DFT results

## Si₂H₆* + Br* → SiH₃SiH₂* + HBr* on Mo(110) (5.3 Br/nm² precoverage), A = 1.12 nm²
optB88-vdW//rev-vdW-DF2 results
remark: not checked against measurements; an adsorbed state may be short-lived; only a state on top of the layer, and a chemisorbed one may have been missed; it may split as it lands; the layer rearranges into a higher form than its reference, and a lower one may exist
ΔE_rxn (species adsorbed separately): 0.22 eV

## the reaction CCHCHCCCO* → CCHCHCC* + CO* on Rh(211)
optB88-vdW//rev-vdW-DF2 results
remark: not checked against measurements
ΔE_rxn (species adsorbed separately): -1.22 eV

## RuCl₂(CO)* → RuCl₂* + CO* on Ru(0001)
RPBE//rev-vdW-DF2 results
remark: this method puts whole depositions too far uphill
ΔE_rxn (species adsorbed separately): -0.68 eV

## reaction Ti(CH3CH(CH3)O)3(NH3)* → Ti(CH3CH(CH3)OH)(CH3CH(CH3)O)2(NH2)* on N/Ti-terminated TiN(100)
rev-vdW-DF2 results
remark: this method puts whole depositions too far uphill
ΔE_rxn (species adsorbed separately): 0.45 eV